DFT results

## HfSiO4 (I41/amd), Si on Hf's site next to Y on Hf's site, charge -2, spin 1/2, about C1 symmetry, nucleus: Si with 3 O at 1.70 to 1.75 Å, part of the defect and with the most spin
DD-PBE0 on HSE06 geometries results
net spin on the atom (in its Voronoi cell): 0.629 electrons

## monoclinic hafnium(IV) oxide (P2$_1$/c), La–W defect pair (LaHf–WHf), charge -1, spin 1, about C1 symmetry, nucleus: Hf with 7 O at 1.98 to 2.35 Å, 3.46 Å from the atom with the most spin
DD-PBE0 on HSE06 geometries results
net spin on the atom (in its Voronoi cell): 0.013 electrons

## hafnium zirconate (Pc), W–vacancy defect pair (WHf–VZr), polar orthorhombic phase, Hf and Zr in alternate (001) planes, charge -3, spin 1/2, about C1 symmetry, nucleus: Hf with 7 O at 1.98 to 2.36 Å, 3.74 Å from the atom with the most spin
HSE results
net spin on the atom (in its Voronoi cell): 0.003 electrons
net d spin on the atom (in its PAW sphere): 0.002 electrons

## cubic yttrium sesquioxide (Ia-3), Ca–F defect pair (CaY–FO), charge +1, spin 1/2, on the Y site with 6 O at a mean 2.28 Å, about C1 symmetry, nucleus: Y with 6 O at 2.16 to 2.55 Å, 2.55 Å from the atom with the most spin
PBEsol on HSE06 geometries results
net spin on the atom (in its Voronoi cell): -0.003 electrons

## cassiterite (tin(IV) oxide), In–Sb defect pair (InSn–SbSn), charge +1, spin 1/2, about Cs symmetry, nucleus: Sn with 6 O at 1.99 to 2.15 Å, 2.15 Å from the atom with the most spin
HSE results
net spin on the atom (in its Voronoi cell): -0.006 electrons
net s spin on the atom (in its PAW sphere): -0.003 electrons
net p spin on the atom (in its PAW sphere): -0.006 electrons
net d spin on the atom (in its PAW sphere): -0.003 electrons
net f spin on the atom (in its PAW sphere): 0.001 electrons

## elemental silicon, substitutional W atom (WSi), charge -1, spin 1/2, about D2d symmetry, nucleus: Si with 3 Si at 2.35 to 2.36 Å and 1 W at 2.41 Å, 2.41 Å from the atom with the most spin, mean of 4 alike
DD-PBE0 on HSE06 geometries results
net spin on the atom (in its Voronoi cell): 0.020 electrons

## MgO (Fm-3m), Pt on Mg's site, charge +1, spin 1/2, about D4h symmetry, nucleus: Pt with 6 O at 2.06 to 2.26 Å, part of the defect and with the most spin
r²SCAN on HSE06 geometries results
net spin on the atom (in its Voronoi cell): 0.599 electrons

## hexagonal La2O3 (P-3m1), Zr on La's site next to a vacancy of O, charge 0, spin 1/2, on the O site with 4 La at a mean 2.39 Å, about Cs symmetry, nucleus: La with 6 O at 2.37 to 2.78 Å, 3.51 Å from the atom with the most spin, mean of 2 alike
DD-PBE0 on HSE06 geometries results
remark: this charge is never the stable one
net spin on the atom (in its Voronoi cell): 0.118 electrons

## alpha-quartz germanium(IV) oxide, F–Y defect pair (FO–YGe), charge -1, spin 1/2, about C1 symmetry, nucleus: Y with 3 O at 2.06 to 2.09 Å and 1 F at 2.16 Å, part of the defect, 3.11 Å from the atom with the most spin
r²SCAN on HSE06 geometries results
remark: this charge is never the stable one
net spin on the atom (in its Voronoi cell): 0.040 electrons

## 4H-carborundum (P6$_3$mc), Cd-for-Si substitution (CdSi), 4H polytype, charge 0, spin 1, on the hexagonal site of Si, about Cs symmetry, nucleus: Si with 4 C at 1.86 to 1.89 Å, 1.86 Å from the atom with the most spin
PBEsol on HSE06 geometries results
net spin on the atom (in its Voronoi cell): 0.013 electrons

## gallium mononitride, Mg–Zn defect pair (MgGa–ZnGa), charge 0, spin 1, about Cs symmetry, nucleus: Ga with 4 N at 1.94 to 1.95 Å, 4.91 Å from the atom with the most spin, mean of 2 alike
PBEsol on HSE06 geometries results
remark: probably depends on the cell's size; not a gapped ground state in this method
net spin on the atom (in its Voronoi cell): 0.003 electrons

## β-trisilicon tetranitride (P6$_3$/m), Ag-for-Si substitution (AgSi), charge +1, spin 2, about Cs symmetry, nucleus: Ag with 4 N at 2.02 to 2.05 Å, part of the defect, 2.03 Å from the atom with the most spin
PBEsol on HSE06 geometries results
remark: the ground state is unsure
net spin on the atom (in its Voronoi cell): 0.655 electrons

## germanium, Ga-vacancy complex (GaGe–VGe), at the measured lattice, charge -2, spin 1/2, about Cs symmetry, nucleus: Ge with 4 Ge at 2.45 to 2.47 Å, 4.3 Å from the atom with the most spin, mean of 2 alike
r²SCAN on HSE06 geometries results
remark: probably depends on the cell's size; sensitive to the k-mesh
net spin on the atom (in its Voronoi cell): 0.033 electrons

## gallium monophosphide, Te–vacancy defect pair (TeP–VP), charge +1, spin 1/2, about C1 symmetry, nucleus: Ga with 2 P at 2.41 to 2.43 Å, 1 Ga at 2.70 Å and 1 Te at 2.89 Å, 3.46 Å from the atom with the most spin
PBEsol on HSE06 geometries results
remark: this charge is never the stable one
net spin on the atom (in its Voronoi cell): 0.070 electrons

## anatase titanium(IV) oxide (I4$_1$/amd), Ni-for-Ti substitution (NiTi), charge +1, spin 1/2, about Cs symmetry, nucleus: Ti with 6 O at 1.81 to 2.17 Å, 2.17 Å from the atom with the most spin
r²SCAN on HSE06 geometries results
remark: a lower, rearranged state exists
net spin on the atom (in its Voronoi cell): -0.016 electrons

## baddeleyite (zirconium(IV) oxide), Nb–vacancy defect pair (NbZr–VO), charge -2, spin 1/2, on the O site with 4 Zr at a mean 2.21 Å, about C1 symmetry, nucleus: Zr with 6 O at 2.08 to 2.26 Å, 3.2 Å from the atom with the most spin
DD-PBE0 on HSE06 geometries results
net spin on the atom (in its Voronoi cell): -0.007 electrons